Relaxed structures from a DFT study of an As vacancy near the interface of HfO2 on In-terminated InAs(001)

They can include metastable forms and reference structures, such as a clean host or a free molecule. Learned potentials proposed many of the starting structures, and made any amorphous part.

A periodic cell (As39H2Hf42In48O95, charge -3), relaxed in r2SCAN:
226
Lattice="12.2171 0 0 0 12.2171 0 -0.5656 0.4822 28.2393" pbc="T T T"
O 0.91 0.743 0.039
In 5.717 9.664 0.013
In 12.088 2.752 0.303
In 5.884 3.308 0.276
In 8.584 6.93 0.439
In 9.265 11.932 0.472
In 2.827 0.075 0.845
In 2.737 6.56 0.793
As 1.191 4.668 1.746
As 7.322 4.988 1.746
As 10.623 8.009 1.653
As 7.335 10.822 1.814
As 4.54 1.693 1.948
As 10.345 1.658 1.861
As 4.491 8.079 1.896
As 1.208 10.699 2.098
In 2.876 3.266 3.3
In 8.815 3.36 3.287
In 11.873 6.269 3.258
In 8.993 9.325 3.352
In 5.957 0.15 3.499
In 11.902 0.156 3.481
In 5.884 6.439 3.471
In 2.843 9.307 3.567
As 1.321 1.743 4.833
As 7.441 1.8 4.89
As 4.316 4.83 4.865
As 10.397 4.789 4.859
As 1.216 7.713 4.895
As 7.411 7.962 4.997
As 4.364 10.887 4.978
As 10.314 10.921 5.015
In 2.881 0.294 6.449
In 5.78 3.214 6.413
In 12.005 3.259 6.366
In 8.906 6.333 6.448
In 11.947 9.338 6.416
In 2.765 6.255 6.465
In 8.713 0.21 6.64
In 5.926 9.561 6.685
As 10.566 1.676 7.881
As 7.406 4.724 7.909
As 4.375 7.747 7.898
As 1.404 10.796 7.877
As 4.538 1.56 8.036
As 1.252 4.752 7.989
As 10.395 7.877 8.008
In 6.995 11.335 8.681
In 2.902 3.151 9.356
In 8.978 3.152 9.384
In -0.163 12.281 9.381
In 5.888 6.248 9.456
In 11.969 6.345 9.52
In 2.967 9.307 9.489
In 8.863 9.397 9.652
As 7.364 1.423 10.53
As 4.693 10.874 10.727
As 1.348 1.62 10.888
As 4.326 4.74 10.979
As 10.424 4.745 10.969
As 10.744 10.666 11.045
As 7.43 7.657 11.102
As 1.383 7.814 11.057
In 6.052 3.115 12.13
In 8.988 12.291 12.08
In 2.994 12.254 12.223
In -0.233 3.147 12.343
In 5.91 9.309 12.497
In 8.945 6.183 12.647
In 2.841 6.271 12.611
In 0.062 9.331 12.791
As 4.52 1.637 13.64
As 10.26 1.663 13.713
As 7.723 10.804 13.83
As 1.246 4.572 14.013
As 7.304 4.567 14.06
As 10.583 7.659 14.182
As 4.317 7.919 14.174
As 1.629 11.061 14.195
In 6.033 12.332 15.084
In 3.098 3.131 15.186
In 11.897 0.409 15.251
In 5.614 6.035 15.446
In 8.551 2.706 15.459
In 11.526 5.549 15.501
In 9.352 9.54 15.569
In 3.26 9.711 15.916
O 11.092 10.8 16.014
O 10.081 4.138 16.131
O 3.922 4.87 16.061
O 5.208 10.795 16.228
O 6.685 1.654 16.457
O 2.745 1.713 16.617
O -0.14 1.998 16.783
H 8.33 9.349 16.957
O 9.418 1.704 17.187
O 1.57 9.264 17.311
O 5.619 6.325 17.638
O 10.941 8.346 17.631
O 11.789 5.371 17.699
O 8.433 6.538 17.657
Hf -0.278 10.108 17.711
Hf 10.712 3.22 17.813
O 4.125 9.064 17.815
Hf 1.458 1.699 18.015
Hf 3.868 5.291 18.049
Hf 5.679 10.37 18.173
Hf 5.836 1.807 18.259
O 4.704 3.365 18.312
O 0.795 11.952 18.299
O 2.276 3.921 18.545
Hf 10.24 6.723 18.503
O 7.525 11.406 18.534
O 4.889 12.286 18.498
O 10.122 10.914 18.607
O 2.295 6.547 18.692
Hf 9.074 0.505 18.791
Hf 7.069 6.812 18.982
O 6.91 8.889 18.989
Hf 2.565 8.689 19.068
O 0.105 3.093 19.209
O 9.742 4.588 19.152
O 7.543 2.034 19.269
Hf 0.761 5.162 19.431
O 10.022 2.122 19.648
O 2.596 1.305 19.681
O 0.456 9.628 19.675
Hf 8.644 9.966 19.706
O 2.895 10.594 19.766
O 9.02 7.786 19.865
O 4.354 5.129 20.039
O 11.753 6.859 19.99
O 7.229 5.087 20.078
Hf 3.472 3.232 20.224
O 4.337 7.925 20.185
Hf 8.457 3.511 20.314
O 5.334 10.466 20.251
O 5.04 1.9 20.433
Hf 1.21 11.51 20.389
Hf 4.228 12.134 20.464
O 11.723 12.537 20.585
O 8.996 11.857 20.737
O 2.132 4.916 20.981
Hf 11.522 2.392 21.105
O 1.831 7.871 21.109
O 10.214 9.551 21.231
Hf -0.066 8.429 21.263
O -0.305 4.549 21.395
Hf 3.451 6.522 21.398
O 6.869 7.321 21.479
Hf 5.604 8.917 21.503
O 7.663 9.784 21.695
O 1.212 2.532 21.827
O 2.632 12.185 21.827
O 5.794 12.358 21.907
O 6.955 3.304 22.032
O 9.704 3.257 21.987
O 8.867 5.876 22.046
Hf 8.864 7.98 22.013
Hf 10.557 11.528 22.082
O 0.383 10.463 22.171
O 3.715 2.941 22.273
Hf 6.893 5.321 22.334
O 4.985 5.628 22.498
Hf 5.489 1.978 22.594
O 11.155 1.191 22.71
O 10.846 7.469 22.653
Hf 10.546 5.115 22.813
O 4.214 8.072 22.781
Hf 1.403 4.487 22.875
Hf 2.303 1.47 23.225
O 5.572 10.12 23.242
Hf 7.139 11.427 23.164
O 2.716 5.905 23.301
O 9.014 12.278 23.404
O 0.07 5.649 23.833
Hf 9.804 1.966 23.985
O 8.587 8.094 23.973
O 10.813 10.637 24.046
O 4.075 1.069 24.079
O 6.688 1.088 24.086
O 11.063 3.534 24.136
O 0.987 0.438 24.332
O 1.859 3.185 24.309
O 6.832 5.385 24.341
Hf 4.518 6.172 24.414
Hf 0.695 10.608 24.376
Hf 4.244 9.279 24.567
O 9.81 5.773 24.673
O 0.368 8.602 24.7
O 2.718 10.598 24.708
Hf 10.573 7.855 24.808
O 8.357 3.064 24.876
O 7.739 10.566 24.972
O 5.743 7.842 25.072
O 3.17 7.67 25.256
O 4.114 4.558 25.386
O 10.622 0.976 25.523
Hf 11.556 4.831 25.726
Hf 7.459 8.61 25.735
Hf 9.596 11.235 25.673
Hf 8.239 4.904 25.905
Hf 6.98 1.861 25.952
O 9.692 9.159 26.049
Hf 3.882 12.276 26.009
Hf 1.334 7.391 26.118
O 5.01 10.455 26.068
O 1.352 5.359 26.186
Hf 0.337 1.024 26.296
Hf 2.526 3.692 26.283
O 11.51 6.843 26.255
O 0.184 11.131 26.318
O 2.407 1.486 26.425
O 8.203 0.533 26.641
O 0.235 3.143 26.577
O 8.08 6.793 26.619
O 5.263 1.267 26.68
O 9.989 4.379 26.948
O 6.884 3.675 26.973
H 2.859 6.747 27.427
O 0.989 8.484 27.746
O 6.906 8.949 27.657
O 10.054 11.216 27.674
O 3.446 11.528 27.857
O 3.379 4.098 27.96
In -0.444 10.037 28.213

A periodic cell (As39H2Hf42In48O95, charge -2, net moment 1 μB), relaxed in r2SCAN:
226
Lattice="12.2171 0 0 0 12.2171 0 -0.5656 0.4822 28.2393" pbc="T T T"
O 0.918 0.711 0.047
In 5.736 9.656 0.006
In 12.087 2.735 0.294
In 5.896 3.241 0.26
In 8.607 6.912 0.434
In 9.277 11.894 0.471
In 2.75 6.565 0.8
In 2.822 0.049 0.854
As 10.652 8.001 1.647
As 1.212 4.647 1.732
As 7.35 4.929 1.715
As 7.345 10.803 1.824
As 10.371 1.609 1.861
As 4.511 8.082 1.897
As 4.547 1.645 1.97
As 1.251 10.667 2.177
In 11.912 6.259 3.236
In 2.88 3.234 3.282
In 8.852 3.318 3.256
In 9.018 9.308 3.339
In 5.894 6.384 3.401
In 5.951 0.1 3.531
In 11.88 0.11 3.523
In 2.966 9.321 3.657
As 1.361 1.676 4.831
As 10.472 4.707 4.809
As 4.301 4.833 4.833
As 7.45 1.781 4.874
As 1.249 7.718 4.876
As 7.485 7.833 4.906
As 10.232 10.918 5.087
As 4.596 10.765 5.176
In 5.846 3.288 6.327
In 2.89 0.153 6.392
In 12.03 3.184 6.353
In 8.981 6.238 6.361
In 11.938 9.312 6.376
In 2.778 6.263 6.456
In 8.544 0.206 6.76
In 6.358 9.375 6.864
As 4.396 1.716 7.894
As 10.501 1.665 7.872
As 7.401 4.763 7.9
As 4.414 7.77 7.868
As 10.434 7.786 7.925
As 1.356 10.792 7.872
As 1.261 4.727 7.964
In 6.352 12.366 8.913
In 8.552 9.3 9.163
In 9.04 3.275 9.357
In 2.966 9.317 9.421
In 11.955 12.251 9.368
In 2.825 3.184 9.457
In 5.829 6.242 9.465
In 12.009 6.357 9.499
As 4.655 10.906 10.721
As 7.483 1.706 10.765
As 10.461 10.566 10.773
As 1.264 1.592 10.879
As 4.271 4.776 11.015
As 10.455 4.813 10.981
As 7.397 7.704 11.024
As 1.375 7.871 11.02
In 8.992 12.24 12.096
In 2.947 12.296 12.237
In 5.994 3.268 12.284
In 11.954 3.162 12.366
In 5.94 9.34 12.486
In 2.788 6.338 12.632
In 8.929 6.269 12.611
In -0.086 9.399 12.643
As 10.245 1.645 13.708
As 4.494 1.651 13.653
As 7.71 10.814 13.859
As 1.234 4.593 14.015
As 7.342 4.655 14.119
As 1.567 11.039 14.14
As 10.583 7.681 14.154
As 4.312 7.963 14.154
In 6.013 12.348 15.097
In 3.081 3.154 15.209
In 11.898 0.419 15.257
In 8.542 2.699 15.47
In 11.505 5.557 15.503
In 5.601 6.087 15.464
In 9.376 9.523 15.596
In 3.241 9.731 15.916
O 11.095 10.811 16.021
O 10.078 4.126 16.123
O 3.92 4.896 16.057
O 5.187 10.809 16.228
O 6.685 1.673 16.449
O 2.739 1.716 16.617
O -0.136 1.997 16.778
H 8.298 9.354 16.939
O 9.423 1.697 17.186
O 1.573 9.272 17.305
O 5.617 6.341 17.641
O 10.933 8.345 17.609
O 11.786 5.367 17.694
O 8.435 6.537 17.657
Hf -0.276 10.109 17.717
Hf 10.714 3.218 17.814
O 4.128 9.062 17.808
Hf 1.458 1.695 18.022
Hf 3.87 5.296 18.057
Hf 5.679 10.369 18.175
Hf 5.841 1.814 18.266
O 4.706 3.369 18.307
O 0.796 11.95 18.299
O 2.28 3.925 18.545
Hf 10.242 6.723 18.503
O 7.529 11.405 18.534
O 4.899 12.29 18.497
O 10.123 10.904 18.611
O 2.295 6.548 18.691
Hf 9.081 0.5 18.796
Hf 7.075 6.811 18.988
O 6.914 8.889 18.988
O 9.747 4.587 19.15
Hf 2.574 8.688 19.068
O 0.11 3.089 19.206
O 7.552 2.034 19.268
Hf 0.764 5.161 19.433
O 10.029 2.121 19.647
O 2.604 1.307 19.681
O 0.463 9.621 19.673
Hf 8.642 9.965 19.715
O 2.901 10.596 19.759
O 9.023 7.785 19.865
O 4.359 5.13 20.042
O 11.756 6.859 19.984
O 7.234 5.083 20.079
Hf 3.476 3.231 20.227
O 4.339 7.925 20.186
O 5.337 10.464 20.249
Hf 8.465 3.51 20.318
O 5.049 1.903 20.429
Hf 1.215 11.501 20.397
Hf 4.234 12.135 20.463
O 11.728 12.529 20.584
O 9.001 11.854 20.743
O 2.137 4.914 20.983
Hf 11.53 2.385 21.107
O 1.836 7.866 21.112
O 10.219 9.544 21.236
Hf -0.061 8.423 21.266
O -0.298 4.545 21.394
Hf 3.457 6.52 21.405
O 6.875 7.316 21.478
Hf 5.608 8.915 21.505
O 7.668 9.778 21.698
O 1.22 2.527 21.83
O 2.639 12.18 21.827
O 5.802 12.356 21.905
O 9.715 3.249 21.989
O 6.963 3.299 22.034
O 8.875 5.867 22.046
Hf 8.872 7.97 22.015
Hf 10.565 11.519 22.087
O 0.392 10.454 22.172
O 3.723 2.933 22.274
Hf 6.9 5.315 22.336
O 4.993 5.624 22.506
Hf 5.499 1.974 22.597
O 11.167 1.181 22.711
O 10.854 7.459 22.655
Hf 10.554 5.105 22.816
O 4.219 8.07 22.783
Hf 1.41 4.479 22.879
Hf 2.311 1.462 23.23
O 5.578 10.117 23.244
Hf 7.147 11.419 23.164
O 2.723 5.897 23.307
O 9.026 12.266 23.414
O 0.079 5.641 23.839
Hf 9.825 1.952 23.994
O 8.597 8.077 23.976
O 4.083 1.064 24.086
O 6.694 1.074 24.089
O 11.08 3.522 24.139
O 10.828 10.626 24.053
O 0.994 0.426 24.335
O 1.869 3.178 24.314
O 6.847 5.369 24.346
Hf 4.523 6.163 24.422
Hf 0.711 10.595 24.382
Hf 4.255 9.271 24.57
O 9.821 5.756 24.68
O 0.379 8.589 24.707
O 2.732 10.593 24.712
Hf 10.585 7.84 24.811
O 8.372 3.043 24.882
O 7.749 10.55 24.971
O 5.752 7.831 25.072
O 3.18 7.662 25.264
O 4.123 4.554 25.403
O 10.635 0.958 25.532
Hf 11.57 4.818 25.731
Hf 7.47 8.596 25.734
Hf 9.607 11.215 25.674
Hf 8.249 4.886 25.903
Hf 6.997 1.837 25.952
O 9.696 9.143 26.05
Hf 3.893 12.271 26.014
Hf 1.344 7.381 26.124
O 5.023 10.448 26.075
O 1.363 5.348 26.198
Hf 0.351 1.007 26.299
Hf 2.535 3.678 26.288
O 11.521 6.831 26.261
O 0.216 11.116 26.331
O 2.417 1.472 26.426
O 8.215 0.504 26.648
O 0.249 3.127 26.586
O 8.091 6.776 26.622
O 5.275 1.264 26.694
O 6.9 3.649 26.971
O 10.007 4.358 26.958
H 2.881 6.73 27.441
O 6.921 8.931 27.662
O 10.084 11.195 27.681
O 1.008 8.475 27.756
O 3.452 11.517 27.864
O 3.388 4.043 27.978
In -0.403 10.041 28.232

A periodic cell (As39H2Hf42In48O95, charge -2, net moment 1 μB), relaxed in r2SCAN:
226
Lattice="12.2171 0 0 0 12.2171 0 -0.5656 0.4822 28.2393" pbc="T T T"
O 0.908 0.732 0.041
In 5.726 9.663 0.004
In 12.075 2.749 0.287
In 5.893 3.31 0.272
In 8.597 6.935 0.438
In 9.27 11.912 0.471
In 2.829 0.076 0.832
In 2.745 6.552 0.792
As 1.193 4.657 1.737
As 10.627 8.021 1.668
As 7.337 4.988 1.753
As 7.34 10.81 1.819
As 10.354 1.638 1.857
As 4.553 1.681 1.945
As 4.507 8.07 1.888
As 1.231 10.695 2.122
In 11.884 6.266 3.241
In 2.886 3.256 3.275
In 8.832 3.343 3.267
In 8.992 9.328 3.369
In 5.967 0.142 3.499
In 11.893 0.141 3.488
In 5.895 6.445 3.471
In 2.888 9.299 3.574
As 1.336 1.727 4.817
As 10.42 4.764 4.837
As 7.48 1.771 4.888
As 4.323 4.82 4.851
As 1.238 7.704 4.877
As 7.418 7.963 5.027
As 4.445 10.839 5.021
As 10.292 10.927 5.054
In 12.026 3.245 6.347
In 2.861 0.219 6.388
In 5.841 3.234 6.353
In 2.77 6.238 6.446
In 8.922 6.295 6.41
In 11.962 9.328 6.379
In 8.707 0.221 6.731
In 5.98 9.516 6.815
As 4.495 1.59 7.929
As 10.579 1.701 7.894
As 7.407 4.729 7.907
As 4.351 7.726 7.919
As 10.448 7.811 7.944
As 1.389 10.787 7.874
As 1.293 4.711 7.983
In 6.473 11.873 8.642
In 2.905 3.133 9.428
In 9 3.192 9.379
In 8.826 9.353 9.444
In -0.177 12.28 9.373
In 5.874 6.236 9.458
In 12.001 6.318 9.512
In 2.942 9.301 9.485
As 7.398 1.501 10.592
As 4.645 10.872 10.751
As 1.321 1.607 10.903
As 10.65 10.649 10.943
As 4.323 4.748 11.001
As 10.427 4.77 10.973
As 7.413 7.709 11.043
As 1.365 7.82 11.054
In 8.975 12.268 12.098
In 6.03 3.14 12.189
In 2.965 12.265 12.257
In 11.964 3.156 12.358
In 5.921 9.328 12.508
In 8.932 6.234 12.618
In 2.822 6.289 12.628
In -0.005 9.341 12.749
As 4.507 1.635 13.66
As 10.246 1.656 13.709
As 7.721 10.8 13.856
As 1.24 4.576 14.017
As 7.319 4.598 14.062
As 10.568 7.663 14.177
As 4.318 7.93 14.166
As 1.587 11.046 14.183
In 6.028 12.334 15.1
In 3.091 3.14 15.204
In 11.883 0.415 15.264
In 8.545 2.707 15.467
In 11.517 5.55 15.505
In 5.611 6.045 15.453
In 9.364 9.522 15.608
In 3.249 9.712 15.922
O 11.089 10.801 16.019
O 10.078 4.133 16.125
O 3.919 4.882 16.057
O 5.188 10.798 16.227
O 6.688 1.668 16.451
O 2.737 1.708 16.615
O -0.141 1.997 16.779
H 8.293 9.347 16.956
O 9.42 1.702 17.185
O 1.571 9.267 17.308
O 5.622 6.327 17.633
O 10.931 8.346 17.612
O 11.787 5.37 17.693
O 8.433 6.539 17.656
Hf -0.276 10.109 17.718
Hf 10.711 3.221 17.816
O 4.127 9.058 17.812
Hf 1.455 1.696 18.02
Hf 3.868 5.295 18.054
Hf 5.677 10.369 18.177
Hf 5.838 1.812 18.264
O 4.703 3.367 18.306
O 0.792 11.95 18.297
O 2.277 3.924 18.543
Hf 10.24 6.725 18.504
O 7.525 11.406 18.531
O 4.895 12.289 18.496
O 10.12 10.908 18.606
O 2.294 6.548 18.69
Hf 9.076 0.503 18.793
Hf 7.071 6.811 18.984
O 6.909 8.889 18.993
O 9.744 4.59 19.149
Hf 2.569 8.688 19.072
O 0.107 3.092 19.205
O 7.547 2.036 19.268
Hf 0.763 5.163 19.432
O 10.025 2.123 19.646
O 2.599 1.306 19.68
O 0.459 9.624 19.674
Hf 8.641 9.967 19.712
O 2.897 10.597 19.76
O 9.02 7.787 19.864
O 4.357 5.13 20.038
O 11.755 6.861 19.985
O 7.231 5.087 20.078
Hf 3.473 3.232 20.225
O 4.338 7.926 20.186
Hf 8.46 3.512 20.316
O 5.334 10.467 20.25
O 5.044 1.904 20.429
Hf 1.212 11.505 20.395
Hf 4.23 12.137 20.463
O 11.726 12.535 20.584
O 8.999 11.857 20.737
O 2.135 4.916 20.981
Hf 11.525 2.389 21.106
O 1.834 7.869 21.11
O 10.216 9.549 21.233
Hf -0.064 8.426 21.266
O -0.302 4.548 21.393
Hf 3.455 6.521 21.403
O 6.872 7.32 21.48
Hf 5.607 8.917 21.504
O 7.665 9.784 21.696
O 1.217 2.531 21.827
O 2.635 12.183 21.826
O 5.796 12.36 21.908
O 6.961 3.303 22.033
O 9.709 3.254 21.988
O 8.872 5.873 22.046
Hf 8.867 7.977 22.015
Hf 10.559 11.526 22.084
O 0.388 10.459 22.171
O 3.719 2.938 22.273
Hf 6.898 5.32 22.337
O 4.99 5.625 22.503
Hf 5.495 1.979 22.597
O 11.162 1.187 22.711
O 10.85 7.466 22.654
Hf 10.55 5.111 22.814
O 4.218 8.07 22.782
Hf 1.407 4.484 22.877
Hf 2.307 1.468 23.226
O 5.575 10.119 23.242
Hf 7.141 11.427 23.168
O 2.72 5.901 23.304
O 9.019 12.275 23.405
O 0.075 5.647 23.835
Hf 9.811 1.962 23.988
O 8.592 8.087 23.975
O 10.82 10.635 24.049
O 4.078 1.068 24.083
O 6.691 1.085 24.091
O 11.07 3.53 24.137
O 0.994 0.435 24.336
O 1.865 3.182 24.312
O 6.841 5.379 24.346
Hf 4.521 6.168 24.418
Hf 0.703 10.604 24.378
Hf 4.249 9.276 24.567
O 9.816 5.766 24.679
O 0.374 8.599 24.704
O 2.724 10.597 24.71
Hf 10.58 7.85 24.81
O 8.365 3.057 24.885
O 7.745 10.561 24.973
O 5.748 7.838 25.073
O 3.175 7.667 25.259
O 4.122 4.555 25.395
O 10.626 0.97 25.526
Hf 11.566 4.827 25.726
Hf 7.464 8.606 25.733
Hf 9.602 11.228 25.674
Hf 8.247 4.9 25.906
Hf 6.988 1.854 25.957
Hf 3.887 12.275 26.007
Hf 1.339 7.389 26.121
O 9.695 9.153 26.05
O 5.017 10.454 26.068
O 1.36 5.356 26.189
Hf 0.342 1.021 26.295
Hf 2.534 3.688 26.287
O 11.517 6.839 26.257
O 0.198 11.127 26.323
O 2.413 1.481 26.437
O 8.208 0.521 26.648
O 0.243 3.139 26.58
O 8.086 6.789 26.626
O 5.269 1.264 26.685
O 6.893 3.67 26.982
O 10.003 4.371 26.957
H 2.872 6.743 27.429
O 6.914 8.948 27.658
O 10.068 11.206 27.679
O 0.996 8.479 27.755
O 3.452 11.521 27.86
O 3.383 4.088 27.971
In -0.421 10.044 28.216

A periodic cell (As39H2Hf42In48O95, charge -1), relaxed in r2SCAN:
226
Lattice="12.2171 0 0 0 12.2171 0 -0.5656 0.4822 28.2393" pbc="T T T"
O 0.896 0.736 0.039
In 12.054 2.755 0.271
In 5.893 3.324 0.262
In 8.598 6.935 0.434
In 9.266 11.903 0.465
In 2.829 0.087 0.811
In 2.744 6.548 0.784
As 1.185 4.658 1.727
As 10.623 8.028 1.667
As 10.344 1.635 1.849
As 7.34 4.989 1.76
As 7.34 10.802 1.821
As 4.557 1.687 1.933
As 4.509 8.068 1.877
As 1.236 10.701 2.111
In 11.878 6.266 3.223
In 2.887 3.261 3.25
In 8.827 3.328 3.265
In 8.993 9.327 3.372
In 5.97 0.147 3.482
In 11.888 0.141 3.464
In 5.901 6.461 3.465
In 2.89 9.297 3.551
As 1.323 1.736 4.793
As 4.324 4.828 4.831
As 10.411 4.77 4.828
As 7.488 1.749 4.903
As 1.24 7.703 4.862
As 7.399 7.993 5.047
As 4.439 10.847 5.002
As 10.289 10.94 5.054
In 2.843 0.225 6.345
In 5.841 3.242 6.315
In 12.015 3.246 6.325
In 12 9.372 6.336
In 2.772 6.24 6.426
In 8.872 6.272 6.38
In 8.694 0.199 6.771
In 5.935 9.555 6.829
As 4.457 1.623 7.885
As 10.578 1.706 7.885
As 7.408 4.704 7.905
As 4.338 7.727 7.916
As 10.546 7.723 7.864
As 1.415 10.785 7.871
As 1.321 4.68 7.961
In 6.317 11.946 8.629
In -0.137 12.311 9.327
In 2.91 3.136 9.445
In 9.008 3.18 9.387
In 5.864 6.216 9.414
In -0.154 6.25 9.511
In 2.941 9.287 9.501
In 9.295 8.921 9.783
As 7.375 1.5 10.576
As 4.627 10.874 10.766
As 1.323 1.609 10.915
As 4.33 4.76 11.005
As 10.424 4.769 10.977
As 10.706 10.734 11.005
As 7.379 7.689 11.064
As 1.358 7.813 11.063
In 8.899 12.263 12.129
In 6.018 3.13 12.189
In 2.96 12.268 12.277
In 11.956 3.153 12.368
In 5.933 9.385 12.545
In 2.823 6.289 12.641
In 8.924 6.197 12.653
In 0.022 9.32 12.8
As 4.511 1.629 13.674
As 10.229 1.65 13.698
As 7.751 10.77 13.916
As 1.25 4.562 14.016
As 7.298 4.586 14.067
As 10.571 7.642 14.184
As 4.326 7.938 14.157
As 1.578 11.059 14.197
In 6.037 12.328 15.111
In 3.104 3.142 15.22
In 11.855 0.421 15.279
In 8.544 2.702 15.475
In 11.532 5.529 15.508
In 5.611 6.058 15.465
In 9.419 9.439 15.719
In 3.247 9.709 15.931
O 11.099 10.793 16.02
O 10.077 4.128 16.118
O 3.917 4.895 16.052
O 5.173 10.798 16.225
O 6.694 1.676 16.445
O 2.735 1.703 16.614
O -0.14 2 16.772
H 8.217 9.345 16.953
O 9.427 1.696 17.18
O 1.569 9.262 17.307
O 5.621 6.332 17.632
O 8.43 6.548 17.648
O 10.895 8.363 17.573
O 11.785 5.374 17.685
Hf -0.262 10.124 17.73
Hf 10.708 3.223 17.82
O 4.126 9.055 17.811
Hf 1.454 1.698 18.02
Hf 3.865 5.3 18.056
Hf 5.675 10.37 18.181
Hf 5.838 1.818 18.265
O 4.7 3.37 18.295
O 0.786 11.949 18.29
O 2.276 3.927 18.539
Hf 10.235 6.728 18.496
O 7.523 11.407 18.528
O 4.896 12.293 18.491
O 10.115 10.904 18.599
O 2.291 6.55 18.687
Hf 9.075 0.503 18.795
Hf 7.071 6.814 18.988
O 6.902 8.891 19.004
O 9.743 4.598 19.14
Hf 2.571 8.686 19.079
O 0.106 3.094 19.199
O 7.55 2.04 19.263
Hf 0.762 5.167 19.433
O 10.025 2.129 19.64
O 2.597 1.308 19.678
O 0.457 9.622 19.674
Hf 8.636 9.969 19.719
O 2.893 10.603 19.751
O 9.02 7.788 19.858
O 4.357 5.132 20.035
O 11.753 6.872 19.969
O 7.23 5.088 20.073
Hf 3.472 3.233 20.223
O 4.333 7.928 20.184
O 5.328 10.47 20.248
Hf 8.46 3.516 20.315
O 5.046 1.908 20.42
Hf 1.213 11.505 20.407
Hf 4.229 12.142 20.46
O 11.726 12.536 20.577
O 9 11.86 20.733
O 2.135 4.918 20.979
Hf 11.526 2.389 21.105
O 1.832 7.869 21.109
O 10.215 9.548 21.231
Hf -0.066 8.426 21.268
O -0.303 4.554 21.385
Hf 3.457 6.522 21.406
O 6.872 7.319 21.476
Hf 5.608 8.919 21.502
O 7.665 9.785 21.695
O 1.216 2.534 21.825
O 2.636 12.184 21.826
O 5.795 12.364 21.905
O 6.963 3.304 22.029
O 9.711 3.254 21.984
O 8.872 5.871 22.041
Hf 8.866 7.975 22.014
Hf 10.558 11.526 22.085
O 0.388 10.46 22.168
O 3.719 2.936 22.268
Hf 6.898 5.32 22.339
O 4.99 5.622 22.503
Hf 5.497 1.981 22.596
O 10.849 7.463 22.649
O 11.163 1.186 22.707
Hf 10.55 5.111 22.811
O 4.22 8.069 22.779
Hf 1.407 4.485 22.876
Hf 2.308 1.472 23.225
O 5.574 10.121 23.237
Hf 7.137 11.43 23.17
O 2.721 5.9 23.304
O 9.018 12.275 23.402
O 0.075 5.649 23.83
Hf 9.812 1.963 23.985
O 8.592 8.085 23.973
O 10.821 10.637 24.046
O 4.077 1.071 24.084
O 6.69 1.087 24.09
O 11.074 3.529 24.131
O 0.996 0.438 24.337
O 1.868 3.184 24.312
O 6.844 5.378 24.346
Hf 4.522 6.167 24.419
Hf 0.705 10.606 24.379
Hf 4.25 9.276 24.564
O 9.817 5.764 24.677
O 0.373 8.6 24.699
O 2.726 10.598 24.708
Hf 10.581 7.85 24.808
O 8.367 3.056 24.887
O 7.744 10.56 24.97
O 5.749 7.838 25.07
O 3.176 7.667 25.256
O 4.125 4.556 25.399
O 10.625 0.97 25.523
Hf 11.57 4.829 25.72
Hf 7.465 8.605 25.73
Hf 9.601 11.227 25.669
Hf 8.249 4.9 25.903
Hf 6.988 1.855 25.958
O 9.696 9.153 26.047
Hf 3.889 12.276 26.003
Hf 1.339 7.392 26.115
O 5.019 10.456 26.064
O 1.362 5.359 26.184
Hf 0.339 1.024 26.292
Hf 2.534 3.69 26.288
O 11.518 6.839 26.254
O 0.201 11.129 26.323
O 2.413 1.48 26.448
O 8.206 0.518 26.646
O 0.247 3.141 26.575
O 8.088 6.788 26.627
O 5.269 1.266 26.684
O 6.895 3.672 26.983
O 10.009 4.367 26.959
H 2.875 6.745 27.423
O 6.914 8.948 27.657
O 10.069 11.204 27.676
O 0.995 8.478 27.753
O 3.456 11.519 27.858
O 3.379 4.098 27.975
In -0.417 10.048 28.206
In 5.162 10.146 28.234
